Within LAK on r2SCAN geometries, a Zn atom (bonded to 4 O; 2.84 Å from the defect) at interstitial H (charge +1; as a hydroxyl; nearest metals Zn at 2.3 Å, Zn at 2.4 Å, Zn at 2.5 Å, Ga at 2.8 Å and Zn at 2.8 Å) in amorphous InGaZnO_x (In/Ga/Zn molar ratio 1/3/6) (remark: such values missed their lab check; a learned potential made the glass) is found to have a nuclear quadrupole coupling constant C_Q of ⁶⁷Zn of -17.2 MHz.
The band of the antisymmetric Al-N stretch of NH bonded to three Al (one mode per cell) at the reacting site after the step O-H* + HfCl4 → O-HfCl3* + HCl on AlN(10-10) with OH and H coadsorbed one per site on all first-layer Al and N atoms respectively (0.9 nm² cell) was studied in DFT-PBEsol (remark: not checked against measurements; the product may have lower forms), where its I_IR per cell (E ⊥ surface) equals 1.2 km/mol.
Within PBEsol at r2SCAN's lattice, a nearest-neighbor Fe_Ga–Be_i pair in alpha-gallium nitride (charge 0, Cs symmetry, local vibrational mode: the highest of 4 found about its light atoms) is found to have a ν_harm of 939 cm⁻¹.
a free-standing (001) film of 6 cation layers cut from polar orthorhombic (Pca21) ZrO2 (polar axis c, 1×2 cell, with 2 × (OH⁻ added on the positive face and H⁺ added on the negative face), doped with 2 Nd for Zr and 1 O vacancy per 53 Å² cell, dopants in the middle layers) was studied in PBEsol on r2SCAN+rVV10 geometries (remark: not checked against measurements; includes a rearrangement of a face; sensitive to the arrangement of H; its sign can depend on which middle layer the dopants took), where its doping-induced change in the vacuum level difference (positive polar surface minus negative polar surface) equals -1.35 eV.